Computed values

Within r²SCAN, a neutral H interstitial defect in cesium zirconate (Cs2ZrO3) (Cmcm) (36-atom host supercell) is found to have a maximum host-atom displacement of 0.218 Å.
Within SevenNet-l3i5 (machine-learned potential), CuGa2In2O8Zn (Pm) is found to have a ΔHf of -1.47 eV/atom.